Computed values

1. monoclinic Y₂Mo₄O₁₅(1 0 0) slab in P2₁/c: DFT (r2SCAN) ionization potential 8.4 eV
2. double perovskite Ba₂NiWO₆, ion: O, by: vacancy, directions: 3: a search for hops corrected in HSE06 (with a learned potential, which alone relaxed some or all structures) (remark: here with no correction for the supercell's size) migration barrier for O by vacancies in all three directions, by HSE06 1.57 eV
3. monoclinic BaMg₂Ga₂N₄(0 1 0) slab in Cm: DFT (r2SCAN) surface energy 1.5 J/m²
4. monoclinic Ba₂CuO₂I in P2₁/m: DFT (r2SCAN) formation energy -2.2 eV per atom
5. rhombohedral Pb₄GeTe₅ in R-3m: DFT (r2SCAN) density-of-states mass of the electrons 0.31 mₑ, density-of-states mass of the holes 0.36 mₑ, mean hole mass in r2SCAN 0.19 mₑ, electrons' least distance to the next band, among the states near their edge 0.24 eV, electron mass in the lightest direction 0.20 mₑ, electron mass in the heaviest direction 0.35 mₑ
6. orthorhombic NiP in Cmc2₁: RPBE adsorption energy of C less that of O by RPBE 2.79 eV
7. cubic Ca₂SiO₄ in Fd-3m: hybrid DFT (HSE06) calculated least direct gap 4.43 eV
8. C14 HoOs₂(20-23) slab: DFT (r2SCAN) surface energy 2.4 J/m²
9. NaMnSi2O6 in C2/c: r²SCAN+U density 3.59 g/cm³, energy above competing phases -15 meV/atom [experimental value: density 3.51 g/cm³ (clinopyroxene)]
10. Ba3Sn2O7 in I4/mmm, (001) surface: r²SCAN+rVV10 semilocal electron affinity 1.41 eV, semilocal ionisation energy 4.11 eV
11. orthorhombic Cu₂CdSnTe₂Se₂ in Fmm2, neutral Cd vacancy, under cadmium-rich conditions: r²SCAN+rVV10 formation energy 1.6 eV
12. monoclinic ZrNb₅C₆ in C2/m: DFT (r2SCAN) net magnetic moment 0.0 μB per atom